First-principles data

BaSrBiSbO₆ (P1̄, #2) by r²SCAN + SOC → magnitude of the valence-band spin splitting 0.00 meV, k-linear spin-splitting coefficient of the valence band 0.00 eV Å, magnitude of the conduction-band spin splitting 0.00 meV, spin-splitting parameter α of the conduction band 0.00 eV Å
C₁₂H₁₆F₆O₆ (P2₁2₁2, #18) by r²SCAN+rVV10 → d_NN(H–O) 0.98 Å, d_NN(C–H) 1.09 Å, d_NN(C–O) 1.21 Å, d_NN(C–F) 1.34 Å
WIr2 (Pnma) by r²SCAN → tungsten electric field gradient (V_zz) 5.65 ×10²¹ V/m², W quadrupolar asymmetry parameter η_Q 0.77
SrCdBiH (P4/nmm) by HSE → calculated band-gap energy 0.93 eV